Calculations on Pd$_4$Cu$_5$Ge [P4/m, No. 83] with r2SCAN yield a density of 10.30 g/cm^3, an energy relative to competing phases of 37 meV/atom, a crystal binding energy relative to isolated atoms of 4.17 eV per atom and a DOS at the Fermi level of 0.28 per eV per atom. With r2SCAN, we obtain for Ca$_7$Mo$_4$O$_{19}$ [C2/m, No. 12] a density of 4.46 g/cm^3, an energy relative to competing phases of 93 meV/atom and a crystal binding energy relative to isolated atoms of 5.79 eV per atom. Calculations on La$_5$Sb$_3$ [P6$_3$/mcm, No. 193] with r2SCAN yield a density of 6.63 g/cm^3, an energy relative to competing phases of 15 meV/atom, a crystal binding energy relative to isolated atoms of 4.59 eV per atom and a DOS at the Fermi level of 0.80 per eV per atom. With r²SCAN+rVV10, we obtain for NaC$_6$H$_3$O$_5$N$_2$·H$_2$O [C2, No. 5] a density of 1.92 g/cm^3, an energy relative to competing phases of 485 meV/atom and a crystal binding energy relative to isolated atoms of 4.75 eV per atom.